Computed values

## loss of one H atom from adsorbed C$_{2}$H$_{4}$ to the Rh(111) surface, leaving CH$_{2}$CH* and H*
rev-vdW-DF2 results
remark: this method missed its lab check
E$_{TS}$ − E$_{IS}$, with the adsorbed reactant as initial state: 0.45 eV
E$_{TS}$ − E(gas-phase reactant): -0.81 eV

## free pair of neutral manganese and palladium atoms, lowest electronic state found, relative to the separated-atom limit
scalar-relativistic MP2 results
remark: not checked against measurements
interaction energy ΔE$_{int}$ at 1.3 Å: 25.95 eV
interaction energy ΔE$_{int}$ at 1.5 Å: 11.29 eV
interaction energy ΔE$_{int}$ at 1.8 Å: 1.310 eV
interaction energy ΔE$_{int}$ at 2 Å: -0.790 eV

## CH$_{2}$CHCH$_{2}$/IrSi(011), Si-terminated (axes b < a < c), simulation cell of 1.57 nm² in the surface plane
rev-vdW-DF2 results
eΦ at an adsorbate coverage of 0.6 per nm²: 4.72 eV
average net Bader charge on each adsorbate at 0.6 nm^-2: -1.23 e
eΦ at an adsorbate coverage of 1.3 per nm²: 4.55 eV
average net Bader charge on each adsorbate at 1.3 nm^-2: -1.24 e
eΦ at an adsorbate coverage of 2.5 per nm²: 4.29 eV
average net Bader charge on each adsorbate at 2.5 nm^-2: -1.27 e

## amorphous mixed oxide of indium, gallium and zinc in the atomic proportions 1:3:6, O atom (bonded to 2 Ga and 2 Zn; 2.79 Å from the defect) at interstitial H (charge -1; as H on metal; nearest metals Zn at 1.6 Å, Ga at 2.4 Å, Zn at 2.8 Å, Zn at 2.9 Å and Zn at 3.0 Å)
LAK on r²SCAN geometries results
remark: such values missed their lab check; a learned potential made the glass; usually not the lowest form at this charge
electric quadrupole coupling constant C_Q of the O-17 nucleus: -2.51 MHz